DFT results

Si(100)-(2×1), with one Cl on each dimer atom, etch step (*Si)2(*SiCl)SiCl + HCl(g) → (*Si)(*SiCl)SiCl2 + *SiH (HCl breaking the Si-Si back bond; biaxially strained by -2%), 1.14 nm² cell by RPBE//r²SCAN+rVV10 (remark: not checked against measurements) => E<sub>ads</sub> of the reactant (negative if bound) 0.06 eV, reaction energy from separated reactants to product 1.13 eV
α-cristobalite SiO2(101) with 4.9 F per nm², etch step (*O)3SiF + Cl(g) → (*O)2SiClF + *O• (Cl• breaking the Si-O back bond, from the Si side), 1.63 nm² cell by r²SCAN+rVV10 (remark: not checked against measurements; without the halogen atom's spin-orbit coupling) => E<sub>ads</sub> of the reactant (negative if bound) -0.22 eV, reaction energy from separated reactants to product 0.94 eV